compound	space group	method	average Ni-site bond length (6 nearest neighbors) [angstrom]
NiAlCl₆ (nickel aluminum chloride)	C2/m	r²SCAN+rVV10	2.294